Computed values

We ran HSE06 hybrid DFT on a neutral titanium antisite on the hafnium site (Ti(Hf)) in HfTiGe (P4/nmm) (24-atom cell) and found that its density of states within about 0.4 eV of the Fermi energy is 0.596 states/eV per atom.
When a neutral iron-site vacancy (V(Fe)) (site 1 of 3) in Fe₅NiB₆ (Amm2) (36-atom cell) is calculated with HSE12, the density of states within about 0.4 eV of the Fermi energy is 0.176 states/eV per atom, the degree of spin polarisation around EF is -10.97 %, the total spin moment ms of the cell is 29.92 μ_B and the maximum atom-resolved spin moment is 2.550 μ_B.
When Co₂FeAl (I4/mmm) is calculated with GGA-PBEsol, the density of states within about 0.4 eV of the Fermi energy is 0.450 states/eV per atom, the degree of spin polarisation around EF is -2.59 %, the modulus of rigidity (Hill average) is 109.6 GPa, the E_Hill is 279.9 GPa, the C11 is 386.8 GPa and the C12 is 73.82 GPa.
We ran r2SCAN meta-GGA on a neutral zirconium interstitial (Zrᵢ) in Zr₅Ge₂Sb (Fmmm) (32-atom cell) and found that its density of states within about 0.4 eV of the Fermi energy is 0.699 states/eV per atom.
When copper replacing magnesium (Cu(Mg)) in Mg₂ScPd₂ (P-3m1) (1 in 12) is calculated with DFT-LDA, the density of states within about 0.4 eV of the Fermi energy is 0.533 states/eV per atom.
We ran SCAN on ZrRh₆Ge₄ (P-6m2) and found that its density of states within about 0.4 eV of the Fermi energy is 0.443 states/eV per atom.
When Mo₂V₂S₅Te₃ (Cm) is calculated with vdW-DF2, the density of states within about 0.4 eV of the Fermi energy is 0.549 states/eV per atom.
We ran rSCAN on TiCuAgF₈ (P3m1) and found that its density of states within about 0.4 eV of the Fermi energy is 0.153 states/eV per atom, its degree of spin polarisation around EF is -61.78 % and its maximum atom-resolved spin moment is 0.823 μ_B.
When bismuth replacing nickel (Bi(Ni)) in beta1-Ni₃Si (1 in 24) is calculated with MS-PBEl, the density of states within about 0.4 eV of the Fermi energy is 0.605 states/eV per atom.
When antimony replacing aluminum (Sb(Al)) (next to 3 C) in Al₈C₃N₄ (R-3m) (1 in 24) is calculated with GGA-PBEsol, the density of states within about 0.4 eV of the Fermi energy is 0.107 states/eV per atom.
We ran HISS on Ca₂ZnGa₃Al₄ (P-4m2) (remark: doubtful) and found that its density of states within about 0.4 eV of the Fermi energy is 0.174 states/eV per atom.
We ran HSE06 hybrid DFT on a neutral silver-site vacancy (V(Ag)) in CaAgZnSi₂ (I-4m2) (25-atom cell) and found that its density of states within about 0.4 eV of the Fermi energy is 0.197 states/eV per atom.
When CuAl2-type Ta2Ni (I4/mcm) is calculated with WC, the density of states within about 0.4 eV of the Fermi energy is 0.931 states/eV per atom.
When a neutral iron-site vacancy (V(Fe)) (3-fold site) in Fe₂SnBiO₆ (R3) (40-atom cell) is calculated with HSE06 hybrid DFT (remark: not the ground state; doubtful: the run may have ended in a false, metastable or unconverged electronic or spin state), the density of states within about 0.4 eV of the Fermi energy is 0.139 states/eV per atom.
When PtPd₅GeSi₂ (Amm2) is calculated with HSE06 hybrid DFT, the density of states within about 0.4 eV of the Fermi energy is 0.173 states/eV per atom.
When PtZn₄Ag₄ (Cm) is calculated with HSE06 hybrid DFT (remark: doubtful: the cells may differ in a second way, such as a distortion that only some of them made, so their differences needn't come from the stated change), the density of states within about 0.4 eV of the Fermi energy is 0.239 states/eV per atom.
When zinc replacing aluminum (Zn(Al)) in AuAl (Pnma) (12.5% Zn) is calculated with HISS, the density of states within about 0.4 eV of the Fermi energy is 0.189 states/eV per atom.
We ran GGA-PBEsol on a neutral nickel-site vacancy (V(Ni)) (site 2 of 2) in Ni₄Zn₃Ga (Pmma) (32-atom cell) and found that its density of states within about 0.4 eV of the Fermi energy is 0.438 states/eV per atom.
When VW (Pm-3m) is calculated with r2SCAN meta-GGA, the density of states within about 0.4 eV of the Fermi energy is 0.881 states/eV per atom.
We ran OFR2 on Pt₂CuAl (P4/mmm) and found that its density of states within about 0.4 eV of the Fermi energy is 0.223 states/eV per atom.
When Ca₂Co₂GeN (Immm) is calculated with r2SCAN meta-GGA, the density of states within about 0.4 eV of the Fermi energy is 0.508 states/eV per atom.
We ran rMS-RPBEl on Cd substituting for Sn in Ti6PtSn2 (P-62m) (1 in 6) and found that its density of states within about 0.4 eV of the Fermi energy is 1.064 states/eV per atom.
We ran DFT-LDA on indium replacing gold (In(Au)) in MgAu₂Sn (P4/mmm) (1 in 16) and found that its density of states within about 0.4 eV of the Fermi energy is 0.328 states/eV per atom.
When CuIr3In8 (Pm-3m) is calculated with HSE06 hybrid DFT, the density of states within about 0.4 eV of the Fermi energy is 0.398 states/eV per atom, the ω_max(Γ) of the simulation cell is 171.7 1/cm and the energy of mixing ΔE_mix (reference states: IrIn₂ and CuIn₂, both in space group Fm-3m) is -9.172 meV per atom.
When TiMo2GaC2 (P63/mmc) is calculated with r2SCAN meta-GGA, the density of states within about 0.4 eV of the Fermi energy is 0.420 states/eV per atom.
When RhNiCu₂Al₄ (Amm2) is calculated with r²SCAN+SOC, the density of states within about 0.4 eV of the Fermi energy is 0.304 states/eV per atom.
When germanium replacing aluminum (Ge(Al)) in MoSi2-type Cr₂Al (1 in 9) is calculated with HSE06 hybrid DFT, the density of states within about 0.4 eV of the Fermi energy is 0.462 states/eV per atom.
We ran HSE06+D3(BJ) on tin replacing selenium (Sn(Se)) (site 4 of 4) in NbSe₂ (P-6m2) (1 in 24) and found that its density of states within about 0.4 eV of the Fermi energy is 0.473 states/eV per atom.
When B20 NiSi is calculated with GGA-PBEsol, the density of states within about 0.4 eV of the Fermi energy is 0.358 states/eV per atom.
We ran r²SCAN+rVV10 on Pt₂NiGa (P4/mmm) and found that its density of states within about 0.4 eV of the Fermi energy is 0.764 states/eV per atom.
We ran BEEF-vdW on a neutral As vacancy in Sc7As2Te2 (Imm2) (33-atom cell) (remark: doubtful: the average over energy may be far from the value at the Fermi level itself, and can even change the other way) and found that its density of states within about 0.4 eV of the Fermi energy is 1.096 states/eV per atom.
When a neutral germanium-site vacancy (V(Ge)) (4-fold site) in Sr₂Cu₄InGe₃ (P-4m2) (30-atom cell) is calculated with OFR2, the density of states within about 0.4 eV of the Fermi energy is 0.466 states/eV per atom.